With DFT (r2SCAN), we obtain for CsCuP$_{2}$S$_{6}$ in I4/mcm a crystallographic density D$_{x}$ of 2.60 g/cm3, an energy relative to the most stable decomposition products of 70 meV atom⁻¹ and a cohesive energy E$_{c}$ of 3.41 eV per atom.
Calculations on BiZn$_{6}$IO$_{12}$ in R-3 with r2SCAN+rVV10 yield a crystallographic density D$_{x}$ of 6.56 g/cm3, an energy relative to the most stable decomposition products of 23 meV atom⁻¹ and a cohesive energy E$_{c}$ of 3.65 eV per atom.
Calculations on NdMoN3 in R3c with DFT (r2SCAN) yield a crystallographic density D$_{x}$ of 7.31 g/cm3 and an energy relative to the most stable decomposition products of 21 meV atom⁻¹.
With DFT (r2SCAN), we obtain for Ti$_{2}$OsAl in Pmma a crystallographic density D$_{x}$ of 8.58 g/cm3 and a density of states at the Fermi level of 0.604 per eV per atom.
Calculations on Fe$_{2}$Al$_{5}$ in P6$_{3}$/mmc with DFT (r2SCAN) yield a crystallographic density D$_{x}$ of 4.20 g/cm3, an energy relative to the most stable decomposition products of 17 meV atom⁻¹, a cohesive energy E$_{c}$ of 4.12 eV per atom and a density of states at the Fermi level of 0.09 per eV per atom. Experimentally, Fe2Al5 (Cmcm) has a density of 3.963 g/cm³ (X-ray).
With DFT (r2SCAN), we obtain for RaAgAuGeS$_{4}$ in P2$_{1}$ a crystallographic density D$_{x}$ of 5.93 g/cm3, an energy relative to the most stable decomposition products of 1 meV atom⁻¹ and a cohesive energy E$_{c}$ of 3.80 eV per atom.
With DFT (r2SCAN), we obtain for ThCo$_{2}$Si$_{2}$ in I4/mmm a crystallographic density D$_{x}$ of 8.62 g/cm3, an energy relative to the most stable decomposition products of -103 meV atom⁻¹, a cohesive energy E$_{c}$ of 5.69 eV per atom and a density of states at the Fermi level of 0.52 per eV per atom.
Calculations on Eu3IrC4 in C2/m with r2SCAN+rVV10 yield a crystallographic density D$_{x}$ of 8.40 g/cm3, an energy relative to the most stable decomposition products of 13 meV atom⁻¹, a cohesive energy E$_{c}$ of 6.04 eV per atom and a density of states at the Fermi level of 0.48 per eV per atom.
Calculations on MgCdTeS in I4/mmm with DFT (r2SCAN) yield a crystallographic density D$_{x}$ of 4.09 g/cm3, an energy relative to the most stable decomposition products of 279 meV atom⁻¹ and a cohesive energy E$_{c}$ of 2.85 eV per atom.
Calculations on Te$_{2}$O$_{5}$ (ditellurium pentoxide) in P2$_{1}$ with DFT (r2SCAN) yield a crystallographic density D$_{x}$ of 5.58 g/cm3, an energy relative to the most stable decomposition products of -7 meV atom⁻¹ and a cohesive energy E$_{c}$ of 3.68 eV per atom. When it is measured, the density is 5.69 g/cm³.
Calculations on beta-nickel oxalate with r2SCAN+U yield a crystallographic density D$_{x}$ of 3.54 g/cm3 and an energy relative to the most stable decomposition products of 88 meV atom⁻¹.
Calculations on Pt$_{10}$Zn$_{6}$B in Imm2 (no spin) with DFT (r2SCAN) yield a crystallographic density D$_{x}$ of 16.07 g/cm3, a cohesive energy E$_{c}$ of 4.72 eV per atom and a density of states at the Fermi level of 0.225 per eV per atom.
With r2SCAN+U, we obtain for Sr8CoMn7Se8O48 in P312 a crystallographic density D$_{x}$ of 4.68 g/cm3 and an energy relative to the most stable decomposition products of 88 meV atom⁻¹.
With DFT (PBEsol), we obtain for AcNbO$_{4}$ in P2/c a crystallographic density D$_{x}$ of 7.36 g/cm3 and an energy relative to the most stable decomposition products of 9 meV atom⁻¹.
Calculations on Sr$_{2}$TiGeO$_{6}$ in Fm-3m with DFT (r2SCAN) yield a crystallographic density D$_{x}$ of 5.69 g/cm3 and a cohesive energy E$_{c}$ of 5.90 eV per atom.
With DFT (r2SCAN), we obtain for YAlN$_{2}$ in Pnma a crystallographic density D$_{x}$ of 4.97 g/cm3, an energy relative to the most stable decomposition products of 132 meV atom⁻¹ and a cohesive energy E$_{c}$ of 5.99 eV per atom.
Calculations on As$_{6}$S$_{5}$ in P1 (no spin) with r2SCAN+rVV10 yield a crystallographic density D$_{x}$ of 3.53 g/cm3 and a cohesive energy E$_{c}$ of 3.18 eV per atom.
With DFT (r2SCAN), we obtain for Tl$_{2}$Zn$_{3}$Se$_{4}$ in Ibam a crystallographic density D$_{x}$ of 6.62 g/cm3 and a cohesive energy E$_{c}$ of 2.75 eV per atom.
With DFT (r2SCAN), we obtain for VW$_{4}$Pb in I4/mmm a crystallographic density D$_{x}$ of 15.33 g/cm3, a cohesive energy E$_{c}$ of 6.48 eV per atom and a density of states at the Fermi level of 0.499 per eV per atom.
Calculations on Au$_{2}$In$_{2}$Sn in P6$_{3}$/mmc with DFT (r2SCAN) yield a crystallographic density D$_{x}$ of 10.54 g/cm3, an energy relative to the most stable decomposition products of 11 meV atom⁻¹, a cohesive energy E$_{c}$ of 3.21 eV per atom and a density of states at the Fermi level of 0.35 per eV per atom.
Calculations on CdZnSeS in R3m with DFT (r2SCAN) yield a crystallographic density D$_{x}$ of 5.01 g/cm3, an energy relative to the most stable decomposition products of 86 meV atom⁻¹ and a cohesive energy E$_{c}$ of 2.79 eV per atom.
With DFT (r2SCAN), we obtain for BaMn$_{3}$Co$_{8}$Sn$_{3}$Sb$_{2}$ in P4/mmm a crystallographic density D$_{x}$ of 8.23 g/cm3, an energy relative to the most stable decomposition products of 67 meV atom⁻¹, a cohesive energy E$_{c}$ of 3.98 eV per atom and a density of states at the Fermi level of 0.47 per eV per atom.
Calculations on KFe$_{5}$Si$_{2}$O$_{12}$ in C2 with r2SCAN+U yield a crystallographic density D$_{x}$ of 3.66 g/cm3.
With r2SCAN+rVV10, we obtain for RbHgI3 in Pnma a crystallographic density D$_{x}$ of 5.53 g/cm3, an energy relative to the most stable decomposition products of 10 meV atom⁻¹ and a cohesive energy E$_{c}$ of 2.08 eV per atom.